1. Nb₃Al₂C [P4₁32], Vac(Nb)⁰, Nb-rich regime: DFT (r2SCAN) energy of formation 4.02 eV
2. double perovskite Sr₂InTaO₆, holes: HSE06+SOC peak relaxation-time-normalized power factor at room temperature 27 ×10¹⁰ W/(m K² s), peak relaxation-time-normalized power factor at 600 K 33 ×10¹⁰ W/(m K² s), peak relaxation-time-normalized power factor at 900 K 34 ×10¹⁰ W/(m K² s)
3. SrZnAs2O7 [P21/c], holes: HSE06+SOC (remark: The holes are so heavy that they may hop rather than move in bands, which the calculation assumes) peak relaxation-time-normalized power factor at room temperature 5.5 ×10¹⁰ W/(m K² s), peak relaxation-time-normalized power factor at 600 K 6.7 ×10¹⁰ W/(m K² s)
4. Ca₂Pt₆ZnB [R3̄m]: DFT (r2SCAN) principal EFG component Vzz at the Pt site -28.7 ×10²¹ V/m², Pt-site field-gradient asymmetry parameter 0.04
5. CrIr₂Pd [R3̄m], 193Ir Mössbauer spectrum: DFT (r2SCAN) iridium quadrupole splitting Δ 0.75 mm/s, principal EFG component Vzz at the Ir site 4.62 ×10²¹ V/m², Ir-site field-gradient asymmetry parameter 0.55
6. CuInW2O8 [C2/c], In on W's site, in the growth that favours it most: r²SCAN with HSE06 band edges (remark: further charges may be stable) formation energy at the VBM for charge state -3 3.61 eV
7. Cd2ZnPuO6 [R3]: hybrid DFT (HSE06) computed smallest direct band-gap energy Eg,dir 2.59 eV
8. La₄SnP₂ [Cmcm]: r²SCAN+rVV10 energy above the hull (EAH) 30 meV per atom, cohesive energy 5.27 eV per atom, electronic density of states at the Fermi level N(EF) 0.54 per eV per atom, γ_bare 8.89 mJ/(mol K²), ΔHf (incl. SOC) -1.350 eV per atom
9. Fe2Ni9Ir [P4/mmm], 193Ir Mössbauer spectrum: DFT (r2SCAN) iridium quadrupole splitting Δ -0.90 mm/s, principal EFG component Vzz at the Ir site -5.82 ×10²¹ V/m², Ir-site field-gradient asymmetry parameter 0.00
10. LaPtAl [Pbcm]: DFT (r2SCAN) La-site field-gradient asymmetry parameter 0.03, principal EFG component Vzz at the Pt site -11.4 ×10²¹ V/m², Pt-site field-gradient asymmetry parameter 0.40
11. Pt₂ZrIn [Pmmn]: DFT (r2SCAN) principal EFG component Vzz at the Pt site 4.29 ×10²¹ V/m², Pt-site field-gradient asymmetry parameter 0.18
12. GeAsSe [C2/m], I(Se): hybrid DFT (HSE06) (+/0) charge transition level above the VBM 0.77 eV, (+/0) charge transition level below the CBM 0.31 eV, (0/-) charge transition level above the VBM 1.02 eV, (0/-) charge transition level below the CBM 0.06 eV